Computed values

| Compound | Symmetry | System | Functional | Remark | Result |
|---|---|---|---|---|---|
| AuAlF5 | P4/n | - | r²SCAN-L | doubtful: differences from other cells or methods may come from unequal k-meshes, smearings or other settings | DOS within ~0.4 eV of E<sub>F</sub> 0.180 states/eV per atom |
| SnGe<sub>2</sub>SiSe<sub>8</sub> | P-4 | - | r2SCAN meta-GGA | doubtful | hole eff. mass (directional harmonic avg.) 0.535 m_0 |
| hexagonal K<sub>3</sub>Bi | P6<sub>3</sub>/mmc | at 1 GPa | DFT (PBEsol) | - | volume change -7.085 % |
| MgRuNi<sub>2</sub>C | P4/mmm | - | r2SCAN meta-GGA | - | cell volume per atom 12 Å³ per atom |